PBEsol gives Zn7HgSe7Te (space group P3m1) (+1% uniaxial strain along [0001]) an energy relative to the unstrained cell of 0.667 meV/atom and a uniaxial stress, positive in tension of 0.967 GPa.